DFT results

In the lab, AgP2 (P21/c) shows a formation enthalpy of -44.3 kJ/mol, or -0.153 eV/atom.
Task: estimate the AM05 result for AgP2 (P21/c) (remark: doubtful: it includes the strain energy of another functional's geometry).
Answer: energy of formation -0.04 eV/atom

Q: What does PBEsol+D3(BJ) give for MgZnTe2 (P3m1) (remark: doubtful: it includes the strain energy of another functional's geometry)?
A: The energy of formation is -0.50 eV/atom.

Q: What does PBE+D3(BJ) give for CeLaTe6 (Amm2)?
A: The energy of formation is -1.05 eV/atom.

Q: What does DFT (PBE) give for Sr2HfTiO6 (Fm-3m)?
A: The energy of formation is -3.26 eV/atom.

Task: estimate the PBEsol+D3(BJ) result for a sheet of Hg3AsSe3SI (P6_3mc) (1L) (remark: doubtful: it includes the strain energy of another functional's geometry).
Answer: energy of formation -0.04 eV/atom

Task: estimate the MACE-MPA-0 (machine-learned potential) result for a sheet of HfSnSe2Te2 (Pm) (1L) (remark: doubtful: it includes the strain energy of another functional's geometry).
Answer: energy of formation -0.65 eV/atom

Q: What does DFT (PBEsol) give for Hg2In3GaSe8 (C2)?
A: The energy of formation is -0.44 eV/atom.

Task: estimate the DFT (PBEsol) result for TiSiC2 (P6_3mc).
Answer: energy of formation -0.10 eV/atom